DFT results

r2SCAN predicts that BCa2Pd6 (P4/mmm, #123) has an intraband plasma frequency of 3.44 eV, a vF,rms of 6.00 ×10⁵ m/s, a ρ0λ product of 26.3 ×10⁻¹⁶ Ω m², a ħω_p,min of 3.40 eV, a maximum plasma frequency of 3.52 eV and a best-axis ρλ of 23.1 ×10⁻¹⁶ Ω m².

r2SCAN+U gives Ag2F6Fe (P4_2/mnm, #136) an intraband plasma frequency of 1.23 eV, a vF,rms of 1.34 ×10⁵ m/s, a ρ0λ product of 46.9 ×10⁻¹⁶ Ω m², a ħω_p,min of 0.55 eV, a maximum plasma frequency of 1.46 eV and a best-axis ρλ of 33.5 ×10⁻¹⁶ Ω m².

r2SCAN+rVV10 gives K4Ag3Cl10 (I4/mmm) an intraband plasma frequency of 2.51 eV, a vF,rms of 5.09 ×10⁵ m/s, a ρ0λ product of 44.3 ×10⁻¹⁶ Ω m², a ħω_p,min of 0.29 eV, a maximum plasma frequency of 3.07 eV and a best-axis ρλ of 29.8 ×10⁻¹⁶ Ω m².

r2SCAN predicts that La3RhPt2In3 (P-62m) has an intraband plasma frequency of 3.47 eV, a vF,rms of 3.93 ×10⁵ m/s, a ρ0λ product of 17.6 ×10⁻¹⁶ Ω m², a ħω_p,min of 3.27 eV, a maximum plasma frequency of 3.83 eV and a best-axis ρλ of 14.7 ×10⁻¹⁶ Ω m².

r2SCAN+rVV10 gives PtSTe (P3m1, #156) an intraband plasma frequency of 2.50 eV, a vF,rms of 4.62 ×10⁵ m/s, a ρ0λ product of 39.6 ×10⁻¹⁶ Ω m², a ħω_p,min of 2.39 eV, a maximum plasma frequency of 2.55 eV and a best-axis ρλ of 39.4 ×10⁻¹⁶ Ω m².

r2SCAN gives Y2Zn (Pnma, #62) an intraband plasma frequency of 1.43 eV, a vF,rms of 2.66 ×10⁵ m/s, a ρ0λ product of 69.3 ×10⁻¹⁶ Ω m², a ħω_p,min of 1.28 eV, a maximum plasma frequency of 1.55 eV and a best-axis ρλ of 57.5 ×10⁻¹⁶ Ω m².

r2SCAN predicts that C5Hf5Nb (C2/m, #12) has an intraband plasma frequency of 3.57 eV, a vF,rms of 5.00 ×10⁵ m/s, a ρ0λ product of 20.4 ×10⁻¹⁶ Ω m², a ħω_p,min of 3.43 eV, a maximum plasma frequency of 3.83 eV and a best-axis ρλ of 18.4 ×10⁻¹⁶ Ω m².

r2SCAN gives Fe8Mg3Zr (R3m, #160) an intraband plasma frequency of 3.54 eV, a vF,rms of 3.09 ×10⁵ m/s, a ρ0λ product of 16.9 ×10⁻¹⁶ Ω m², a ħω_p,min of 3.37 eV, a maximum plasma frequency of 3.63 eV and a best-axis ρλ of 16.5 ×10⁻¹⁶ Ω m².